Comparing methods with experiment: density

iron cordierite Fe2Al4Si5O18: calculated: r²SCAN+U 2.72 g/cm³ | experiment: 2.77 g/cm³ (sekaninaite, orthorhombic)
ThGeSe (P4/nmm): calculated: r²SCAN+rVV10 8.81 g/cm³ | experiment: 8.91 g/cm³ (from X-ray cell); 8.75 g/cm³ (experimental density)
MgNb2O6 (Pbcn): calculated: r²SCAN+rVV10 5.02 g/cm³; r²SCAN 4.98 g/cm³; GGA-PBEsol 5.011 g/cm³; HSE 5 g/cm³; PBE0 5 g/cm³ | experiment: 5.04 g/cm³ (columbite); 4.99 g/cm³ (magnocolumbite)
Hg3CrO4S2 (P21/c): calculated: r²SCAN 6.93 g/cm³ | experiment: 7.14 g/cm³ (edoylerite, monoclinic, calculated from X-ray cell); 7.11 g/cm³ (edoylerite, monoclinic, calculated from X-ray cell); 7.13 g/cm³ (edoylerite)